With GGA-PBEsol, we obtain for TaBiO$_4$ (space group Cmmm) (P2/m before relaxation) a density of 8.909 g/cm³, a mean distance to the nearest neighbour of 2.041 Å, a lattice constant a of 7.198 Å, a lattice constant b of 7.306 Å, a lattice constant c of 3.218 Å and a shortest distance from Bi to another atom of 2.306 Å. As measured, TaBiO4 (phase not stated) has a density of 9.149 g/cm³ (from XRD lattice parameters).
Calculations on MgSnO$_2$ (space group P4mm) with rVV10 yield a density of 4.035 g/cm³, a mean distance to the nearest neighbour of 2.071 Å, a lattice constant a of 3.902 Å, a lattice constant c of 4.729 Å and a mean distance from the Mg site to its 4 nearest neighbours of 2.013 Å.
With GGA-PBEsol, we obtain for NaPbI3 (space group Pm-3m) a density of 4.255 g/cm³, a mean distance to the nearest neighbour of 3.357 Å, a lattice constant a of 6.201 Å and a mean distance from the Na site to its 12 nearest neighbours of 4.385 Å.
With r²SCAN, we obtain for B2 CsCl a density of 3.942 g/cm³, a mean distance to the nearest neighbour of 3.585 Å, a lattice constant a of 4.139 Å and a mean distance from the Cl site to its 8 nearest neighbours of 3.585 Å. Experiment gives it a density of 3.97 g/cm³ (288 to 298 K) and a = 4.1 Å (CsCl type, 298 K).